| Crystal | Symmetry | Functional | Remark | Energy of mixing from Cs2AgCl7 and Rb2AgCl7 in the I4/mmm structure [meV/atom] |
|---|---|---|---|---|
| tetragonal CsRbAgCl₇ | #119 | PET-MAD-S 1.6+D3(BJ) (machine-learned potential) | doubtful: the cell and its end members may not have kept one structure | 0.508 |